* tetragonal intermetallic TaTi₂Al₄ (I4/mmm, no. 139): PBEsol K_0 130 GPa
* tetragonal tantalum titanium aluminum boride TaTi₂AlB (P4/mmm, no. 123): PET-MAD-S 1.6 (machine-learned potential) K_0 161 GPa
* rhombohedral intermetallic Sc₂LaAl₉ (R3̄m, no. 166): PET-OMat-S (machine-learned potential) K_0 81 GPa
* monoclinic Ta₃TiCN₃ (Pm, no. 6): PET-OMAD-S (machine-learned potential) K_0 284 GPa
* monoclinic sodium lanthanum actinium telluride Na₃LaAc₂Te₆ (C2/m, no. 12): PBEsol K_0 27 GPa
* HfSn2GeO8 (Imm2): PET-OMat-S+D3(BJ) (machine-learned potential) K_0 194 GPa
* triclinic intermetallic Ba₂SrGa₃ (P1̄, no. 2): PBEsol K_0 21 GPa
* hexagonal Pd₃Ni₃GeSi₂ (P6̄, no. 174): SevenNet-0 (machine-learned potential) K_0 177 GPa
* Ta2V2C3 (R3m): PET-MAD-S 1.6 (machine-learned potential) K_0 242 GPa
* rhombohedral RbBaSrTlI₆ (R3, no. 146): PET-OMAD-S+D3(BJ) (machine-learned potential) (remark: doubtful: it relaxed to a cell whose proportions differ from the given one's by over 8%) K_0 14 GPa
* cubic platinum titanium gallium germanide Pt₄TiGa₃Ge₄ (P4̄3m, no. 215): PBEsol K_0 135 GPa
* cotunnite-type MgH₂: PBEsol K_0 66 GPa [measured: MgH2 (PbO2 type): bulk modulus 44 GPa]
* trigonal In₃AlAs₂Bi₂ (P3m1, no. 156): HSE06 K_0 47 GPa
* GeSi9 (R3m): PET-MAD-S 1.6 (machine-learned potential) K_0 86 GPa
* monoclinic Cd₂MgSeTe₂ (C2, no. 5): PET-OMAD-S (machine-learned potential) K_0 46 GPa
* calcite-type GaBO3 (R-3c): r²SCAN K_0 213 GPa